PbCdSn2Te3Se in Pmmm
functional: hybrid DFT (HSE06)
remark: doubtful: the cell and its end members may not have kept one structure
energy of mixing ΔE_mix (reference states: PbCdSn₂Se₄ and PbCdSn₂Te₄, both in space group Pmmm): 12.93 meV/atom

orthorhombic PbCdSn₂Te₂Se₂ in Pmmm
functional: PET-MAD-S 1.6 (machine-learned potential)
remark: doubtful: the cell and its end members may not have kept one structure
energy of mixing ΔE_mix (reference states: PbCdSn₂Se₄ and PbCdSn₂Te₄, both in space group Pmmm): 39.41 meV/atom